Simulation summary

Q: What does DFT (PBEsol) give for Al$_{4}$Co$_{3}$ (Cm)?
A: The N(E) within ~0.2 eV of E$_{F}$ is 0.632 states/eV per atom.

Q: What does DFT (r2SCAN) give for NbW2MoS8 (Pmm2)?
A: The N(E) within ~0.4 eV of E$_{F}$ is 0.213 states/eV per atom.

Q: What does DFT (PBE) give for Al at the Si position (AlSi) in MoSiC$_{2}$ (P6$_{3}$mc) (1 in every 8 substituted)?
A: The N(E) within ~0.4 eV of E$_{F}$ is 0.446 states/eV per atom.

Task: estimate the WC result for Ir$_{3}$PtGe$_{2}$Si$_{2}$ (Pm).
Answer: N(E) within ~0.4 eV of E$_{F}$ 0.285 states/eV per atom

Task: estimate the r2SCAN+D3(BJ) result for Nb2W2S5Te2Se (Pm).
Answer: enthalpy of mixing ΔH$_{mix}$ from the Pm end members Nb$_{2}$W$_{2}$S$_{5}$Se$_{3}$ and Nb$_{2}$W$_{2}$S$_{5}$Te$_{3}$ -0.143 meV per atom

Q: What does DFT (PBEsol) give for the zinc telluride(110) surface (F-43m) (thickness t = 13.1 Å)?
A: The calculated direct gap E$_{g}$,dir is 1.479 eV.
Experiment gives bulk ZnTe (cubic, F-43m) a band gap of 2.26 eV (300 K).

Task: estimate the MACE-MPA-0 (machine-learned potential) result for WTeO$_{6}$ (P2$_{1}$) (remark: doubtful).
Answer: arithmetic mean of the Voigt and Reuss shear moduli 95.91 GPa, Young's modulus (Voigt–Reuss–Hill average) 228.3 GPa, max. Γ phonon freq. (computed cell) 946.2 cm⁻¹, Hill-averaged Poisson ratio 0.190, longitudinal wave velocity of the polycrystalline aggregate 6.364 km/s and polycrystalline transverse sound velocity 3.936 km/s

Task: estimate the DFT (LDA) result for Ni₂CeGe₂ (I4/mmm).
Answer: N(E) within ~0.4 eV of E$_{F}$ 1.917 states/eV per atom